First-principles data

dititanium nitride in P42/mnm, tetragonal, diffusion of interstitial vanadium; r2SCAN; magnetic moment of V (at the transition state) 0 μB; relaxation volume (at the transition state) 10.7 Å³; shortest V-Ti distance (at the transition state) 2.04 Å; shortest V-N distance (at the transition state) 2.20 Å
interstitially incorporated V in amorphous Cu50Zr50, initial guess: largest voids, structure relaxed, mean across sites; r2SCAN (remark: a learned potential made the glass); magnetic moment of V (at rest) 1.70 μB; distance from V to its nearest atom (at rest) 2.49 Å